At the DFT (PBEsol) level, Pd substituting for Si in Cr3Si (Pm-3n) (1 in 8) shows a density of states within about 0.4 eV of the Fermi level of 0.703 states/eV per atom.